DFT results

## HfO2:Y (6.25 cat%) in the monoclinic P21/c phase with compensating V_O on 1.56% of sites, fully relaxed Hf30Y2O63 supercell, one special quasi-random structure
r2SCAN results
remark: not checked against measurements
energy relative to the polar Pca21 phase: -50.0 meV per formula unit

## ZrO2 (No. 29), Y incorporated on the Zr sublattice, under the most favourable growth conditions for the dopant, Δμ_Y = -8.41 eV and Δμ_Zr = -8.99 eV relative to the elemental phases
r²SCAN with HSE06 band edges results
remark: not checked against measurements
formation energy with Fermi level at valence band top (charge +1): 1.33 eV
formation energy with Fermi level at valence band top (charge -1): 2.73 eV
formation energy with Fermi level in mid gap: -0.02 eV

## excess Rh atom in non-crystalline Ru72B28, atom relaxed after insertion at the largest voids, unweighted mean over sites
r2SCAN results
remark: this method missed its lab check; a learned potential made the glass; other atoms move most in some hops; single hops understate the barrier to diffusion
barrier of the easiest single hop: 1.51 eV

## monoclinic Ga2O3, Er incorporated on the Ga sublattice, 4i site, CN = 6 (O), mean d = 2.00 Å
r2SCAN results
distance from the Er atom to its nearest neighbour, O (charge 0): 2.13 Å
displacement of the Er atom from the lattice site (charge 0): 0.15 Å

## gas-phase reaction WF6 + SiH3OSiOSiH3 → W(SiF(OSiH3)2)F5, second reactant: a molecular model of a twofold Si, which is a silylene; surface modeled: silica
transition-state theory with Eckart tunneling on r²SCAN-D4//ωB97X-D3(BJ) results
remark: not checked against measurements
log10 of the rate constant in cm³ molecule⁻¹ s⁻¹ (100 °C, high-pressure limit): -14.6
log10 of the rate constant in cm³ molecule⁻¹ s⁻¹ (200 °C, high-pressure limit): -14.7
log10 of the rate constant in cm³ molecule⁻¹ s⁻¹ (300 °C, high-pressure limit): -14.8
log10 of the rate constant in cm³ molecule⁻¹ s⁻¹ (400 °C, high-pressure limit): -14.8

## the reaction NH2NH* → NH2N* + H* on Ru(10-11)
optB88-vdW//rev-vdW-DF2 results
remark: not checked against measurements
reaction energy (each species adsorbed separately): -0.05 eV

## amorphous SiO2 with 4.1 OH/nm², reaction SiMe2(nBu)(NMe2) → SiC8H21N(H)* (in which the surface's O-H bond parts, with what it took from the surface in brackets; SiMe2(nBu)(NMe2) = butyl(dimethylamino)dimethylsilane), supercell area of 1.45 nm²
optB88-vdW//r²SCAN+rVV10 results
remark: not checked against measurements; one patch of a glass that a learned potential made; the slab has a lower form
reaction energy (from the separated reactants to the adsorbed products): -1.85 eV

## the gas-phase dissociative ionization e⁻ + HfHF2 → HfF2⁺ + H + 2 e⁻
PBE0-D3(BJ)//ωB97X-D3(BJ) results
remark: not checked against measurements
thermochemical threshold energy at 0 K: 10.56 eV

## isolated neutral Sc–Ag atom pair, lowest electronic state identified
scalar-relativistic r²SCAN results
energy of the next electron configuration found above the lowest (2.2 Å apart): 0.18 eV
energy of the next electron configuration found above the lowest (2.4 Å apart): 0.19 eV

## gas-phase reaction V(O)H3 → V(O)H2 + H
PBE0-D3(BJ) results
remark: not checked against measurements
bond dissociation enthalpy at 298 K: 193.8 kJ/mol
reaction entropy at 298 K and 1 bar: 126 J/(mol K)

## Ti2Ag (I4/mmm), r2SCAN structure
PBEsol + Boltzmann transport with a constant mean free path results
remark: the same calculation in r2SCAN missed its lab check
ordinary weak-field Hall coefficient at 295 K (negative if electron-like) (field along a): 0.892 ×10⁻¹⁰ m³/C
ordinary weak-field Hall coefficient at 295 K (negative if electron-like) (field along c): 1.31 ×10⁻¹⁰ m³/C
ordinary weak-field Hall coefficient at 295 K (negative if electron-like) (averaged over directions): 1.03 ×10⁻¹⁰ m³/C

## SiH2Cl(ads) → SiHCl(ads) + H(ads) on NiSi(010) (Ni/Si termination, b < a < c)
harmonic transition-state theory on optB88-vdW//rev-vdW-DF2 results
remark: the same calculation in rev-vdW-DF2 missed its lab check on barriers; the barrier may be too low, as DFT didn't follow the whole path
log10 of the forward rate constant in s⁻¹ (200 °C): 10.6
log10 of the forward rate constant in s⁻¹ (300 °C): 11.1
log10 of the forward rate constant in s⁻¹ (400 °C): 11.4
log10 of the backward rate constant in s⁻¹ (300 °C, per site at unit coverages): 5.7

## amorphous InGaZnO4 generated with a cooling rate of 270 K/ps, H atom (neighbours Ga at 1.62 Å (which has 3 O), In at 2.14 Å (4 O); nearest O at 2.78 and 2.81 Å) at an O vacancy holding one H (charge 0; as H on metal; the missing O was bonded to 2 In and 1 Ga; nearest metals Ga at 1.7 Å, In at 2.3 Å, In at 3.3 Å, Ga at 3.5 Å and Zn at 3.7 Å)
LAK on r²SCAN geometries results
remark: not checked against measurements; a learned potential made the glass; this form is never the stable one in HSE06
isotropic ¹H hyperfine coupling: 16.9 MHz
principal ¹H hyperfine value (smallest in size): 14.5 MHz
principal ¹H hyperfine value (middle in size): 14.7 MHz
principal ¹H hyperfine value (largest in size): 21.5 MHz

## clean Mo(110), bis(tert-butylimido)bis(dimethylamido)molybdenum adsorbed on a full inhibitor layer of acetylacetone (enol) (bound by Hacac → C5H7O2* + ½ H2; 3.3 per nm²), surface cell area 1.54 nm², p = 10 Pa
transition-state theory on rev-vdW-DF2//r²SCAN+rVV10 results
remark: not checked against measurements; with estimated vibrations
log10 of the equilibrium fractional coverage by the intact molecule, ignoring reactions (250 °C): -10.5

## W native oxide, modeled as a-WO3 with 4.1 OH/nm², reaction O-H* + HfCp(OMe)3 → O-Hf(C5H5)(OMe)2* + MeOH (HfCp(OMe)3 = (cyclopentadienyl)trimethoxohafnium), supercell area of 1.46 nm²
HSE06-D3(BJ)//r²SCAN+rVV10 results
remark: not checked against measurements; one patch of a glass that a learned potential made
reaction energy (from the separated reactants to the adsorbed products): -1.84 eV
reaction energy (from the separated reactants to the separated products): -1.69 eV
desorption energy of the gaseous product: 0.16 eV

## gas-phase reaction ZnCl(NEtMe) → ZnHCl + MeN=CHMe
CCSD(T)//PBE0-D3(BJ) results
remark: not checked against measurements
activation enthalpy at 298 K (one step): 168.3 kJ/mol